Calculated properties

Within optB86b-vdW+SOC, cubic Ni₄N (-2.4% biaxial strain parallel to (001)) is found to have a density of states within about 0.2 eV of the Fermi energy of 1.559 states/eV per atom, a maximum atom-resolved spin moment of 0.586 Bohr magnetons and a maximum magnitude of the site-projected orbital moment of 0.082 Bohr magnetons.

Within TM, La₄Pd₂Zn₂BC (I4/mmm, No. 139) is found to have a density of states within about 0.2 eV of the Fermi energy of 0.678 states/eV per atom.

NbCuAl (P4/nmm) was studied in r2SCAN, where its density of states within about 0.2 eV of the Fermi energy equals 0.518 states/eV per atom, its isotropically averaged Drude plasma energy equals 4.606 eV, its ωp (basal plane) equals 5.201 eV, its c-axis Drude plasma frequency equals 3.087 eV, its mean ρ0 × λ over crystal directions equals 11.61 10⁻¹⁶ Ω m² and its (ρλ)_ab equals 9.208 10⁻¹⁶ Ω m².

Within HSE06, MgCuGa (I4mm, No. 107) (constrained to the MgPdGa lattice) is found to have a density of states within about 0.2 eV of the Fermi energy of 0.274 states/eV per atom and an average electron speed at the Fermi level of 10.59 10⁵ m/s.

Within r2SCAN, YRhIn₂ (Cmcm, No. 63) (-0.8% biaxial strain parallel to (100)) is found to have a density of states within about 0.2 eV of the Fermi energy of 0.503 states/eV per atom, an E_strain of 0.914 meV/atom and an average in-plane stress (tensile positive) of -0.887 GPa.

Within optB88-vdW, Sr4ZnIn (P4/mmm) is found to have a density of states within about 0.2 eV of the Fermi energy of 0.798 states/eV per atom.

LaNi2Mg (R-3m) was studied in HSE06, where its density of states within about 0.2 eV of the Fermi energy equals 0.458 states/eV per atom and its average electron speed at the Fermi level equals 5.096 10⁵ m/s.

Within r2SCAN, Al4Sb3As (R-3m) is found to have a density of states within about 0.2 eV of the Fermi energy of 0.400 states/eV per atom.

Within AM05, Sr₂Rh₃Al (R3̄m, No. 166) (constrained to the Ca₂Rh₃Al lattice) is found to have a density of states within about 0.2 eV of the Fermi energy of 0.416 states/eV per atom.

Mo₂TiTe₆ (C2/m, No. 12) was studied in revTPSS (remark: doubtful), where its density of states within about 0.2 eV of the Fermi energy equals 0.408 states/eV per atom.

MgHg₂S₃ (Immm, No. 71) (constrained to the MgCd₂S₃ lattice) was studied in HSE06, where its density of states within about 0.2 eV of the Fermi energy equals 0.112 states/eV per atom.

Within r2SCAN+SOC, LaCo2B2 (I4/mmm) (at 12 GPa) is found to have a density of states within about 0.2 eV of the Fermi energy of 0.388 states/eV per atom.

Within TM, Ti₂PtSi₂ (Immm, No. 71) is found to have a density of states within about 0.2 eV of the Fermi energy of 0.677 states/eV per atom.

Within HSE06, MgPdAgIn (F-43m) is found to have a density of states within about 0.2 eV of the Fermi energy of 0.253 states/eV per atom, an average electron speed at the Fermi level of 13.91 10⁵ m/s, a G_VRH of 33.15 GPa, an E_Hill of 89.10 GPa, a c11 of 113.5 GPa and a c12 of 85.96 GPa.

B2 PdCu (Pm3̄m, No. 221) was studied in LDA (remark: doubtful: the average over energy may be far from the value at the Fermi level itself, and can even change the other way), where its density of states within about 0.2 eV of the Fermi energy equals 0.980 states/eV per atom.

TiS (P-6m2) was studied in vdW-DF2, where its density of states within about 0.2 eV of the Fermi energy equals 0.265 states/eV per atom and its average electron speed at the Fermi level equals 1.955 10⁵ m/s.

Within HSE06, SnMoGe₂ (Pmc2₁, No. 26) (constrained to the SnPbGe₂ lattice) is found to have a density of states within about 0.2 eV of the Fermi energy of 0.144 states/eV per atom, a spin polarization ratio near the Fermi energy of 97.64 % and a maximum atom-resolved spin moment of 1.978 Bohr magnetons.

Within PBEsol, AgIr₇ (P4/mmm, No. 123) (-1.5% biaxial strain parallel to (110)) is found to have a density of states within about 0.2 eV of the Fermi energy of 0.841 states/eV per atom, an E_strain of 11.45 meV/atom and an average in-plane stress (tensile positive) of -8.815 GPa.

ScZrRuAu (P4mm, No. 99) was studied in rev-vdW-DF2, where its density of states within about 0.2 eV of the Fermi energy equals 0.785 states/eV per atom.

AuZn (Pnma, No. 62) was studied in PBEsol, where its density of states within about 0.2 eV of the Fermi energy equals 0.286 states/eV per atom.

Within r2SCAN+rVV10, ScRuNiGa (F4̄3m, No. 216) (constrained to the ScRuNiAl lattice) is found to have a density of states within about 0.2 eV of the Fermi energy of 0.254 states/eV per atom, an average electron speed at the Fermi level of 3.915 10⁵ m/s and a maximum atom-resolved spin moment of 0.000 Bohr magnetons.

Ti₃Zn₂Si (P4/mmm, No. 123) was studied in vdW-DF3-opt2, where its density of states within about 0.2 eV of the Fermi energy equals 0.918 states/eV per atom.

Ca₂PdN₂ (I4/mmm, No. 139) was studied in r2SCAN+rVV10, where its density of states within about 0.2 eV of the Fermi energy equals 0.866 states/eV per atom.

HRhTe₂ (Pmn2₁, No. 31) was studied in HSE06+D3(BJ), where its density of states within about 0.2 eV of the Fermi energy equals 0.078 states/eV per atom, its G_VRH equals 30.99 GPa, its E_Hill equals 73.59 GPa and its VRH Poisson's ratio equals 0.187.

Within MS1, TaNb₂N (Cmmm, No. 65) is found to have a density of states within about 0.2 eV of the Fermi energy of 0.579 states/eV per atom and an average electron speed at the Fermi level of 4.052 10⁵ m/s.

Within r2SCAN, AlBAsSb (R3m, No. 160) is found to have a density of states within about 0.2 eV of the Fermi energy of 0.142 states/eV per atom.

Within TPSS, PtCu3 (Pm-3m) is found to have a density of states within about 0.2 eV of the Fermi energy of 0.479 states/eV per atom and an average electron speed at the Fermi level of 5.616 10⁵ m/s.

Within WC, Al2TaC3 (P-3m1) (-2% biaxial strain in the (10-10) plane) is found to have a density of states within about 0.2 eV of the Fermi energy of 0.299 states/eV per atom.

Within PBEsol, CoPt (R3̄m, No. 166) is found to have a density of states within about 0.2 eV of the Fermi energy of 0.995 states/eV per atom, an average electron speed at the Fermi level of 3.847 10⁵ m/s, a spin polarization ratio near the Fermi energy of -52.24 % and a maximum atom-resolved spin moment of 1.874 Bohr magnetons. When CoPt (CuAuI type, P4/mmm) is measured, the ordered moment is 1.6 μB (for Co, ordered).

Mo₂RhCo (Pmmm, No. 47) (uniaxial [001] strain of +2.4%) was studied in PBEsol, where its density of states within about 0.2 eV of the Fermi energy equals 0.658 states/eV per atom, its average electron speed at the Fermi level equals 4.553 10⁵ m/s, its E_strain equals 10.53 meV/atom and its uniaxial stress (+ tensile, − compressive) equals 9.983 GPa.

Within HSE06, Au₂Cu₃ (I4/mmm, No. 139) is found to have a density of states within about 0.2 eV of the Fermi energy of 0.229 states/eV per atom.

ScV₂Al₄ (I4/mmm, No. 139) was studied in PBEsol, where its density of states within about 0.2 eV of the Fermi energy equals 0.520 states/eV per atom, its G_VRH equals 88.02 GPa, its E_Hill equals 213.4 GPa, its c11 equals 207.3 GPa, its c12 equals 107.2 GPa and its c13 equals 57.58 GPa.